Hf2Ge2Te5Se in Cm, monoclinic, gap: G0W0, wavelength: 1064, thickness: 500
functional: r2SCAN+rVV10 with independent particles and G0W0's gap, at long wavelengths
long-wave refractive index by independent particles: 3.60
long-wave birefringence by independent particles: 0.553

Sc2W2AlC2N in P63/mmc, hexagonal
functional: r2SCAN meta-GGA
density: 8.24 g/cm³
cohesive energy: 6.30 eV/atom
states at Fermi level: 0.433 per eV per atom

TlPSe2S in Cmmm, orthorhombic
functional: r2SCAN+rVV10
volume: 28.1 Å³ per atom

SnS2 in Fd-3m, cubic
functional: r2SCAN+rVV10
volume: 23.2 Å³ per atom